{"compound": "O vacancy with added H and OH near the interface of SiO2 on Si(001) (model 2)", "system": "located in Si, interface 1 at a distance of 0.8 Å", "method": "HISS", "remark": "one site in one model; a lower structure may be missing; not checked against measurements", "ΔE of passivation with H2 and O2 molecular references at EF = E_midgap(Si), negative = exothermic [eV]": -3.65, "passivation reaction energy (negative if exothermic) from H2O (Fermi level at mid-gap of Si) [eV]": -0.89}